## Zr2Co2Pd in P4/mbm
r²SCAN results
bare Drude plasma energy: 2.65 eV
energy of the lowest plasmon mode: 14.73 eV
solar absorptance αs (opaque): 41 %
light transmittance τv of a 10 nm layer: 18 %
width of the energy range where the principal components of Re ε differ in sign: 0.00 eV
average interband ε₂ between 800 and 2500 nm: 42

## Sr3Ag8Al3 in C2/m
r²SCAN results
bare Drude plasma energy: 3.91 eV
lowest bare plasma energy over all polarisations: 3.33 eV
energy of the lowest plasmon mode: 9.01 eV
localised surface plasmon Q factor (−ε1/ε2) for 633 nm light: 0.81
solar absorptance αs (opaque): 30 %
light transmittance τv of a 10 nm layer: 35 %

## YIr2Ga5 in Immm
r²SCAN results
bare Drude plasma energy: 4.60 eV
lowest bare plasma energy over all polarisations: 4.16 eV
energy of the lowest plasmon mode: 15.14 eV
solar absorptance αs (opaque): 41 %
light transmittance τv of a 10 nm layer: 23 %
width of the energy range where the principal components of Re ε differ in sign: 0.00 eV

## PtAg4 in C2/m
r²SCAN results
bare Drude plasma energy: 6.91 eV
lowest bare plasma energy over all polarisations: 6.52 eV
localised surface plasmon Q factor (−ε1/ε2) for 633 nm light: 0.77
solar absorptance αs (opaque): 29 %
light transmittance τv of a 10 nm layer: 35 %
width of the energy range where the principal components of Re ε differ in sign: 0.00 eV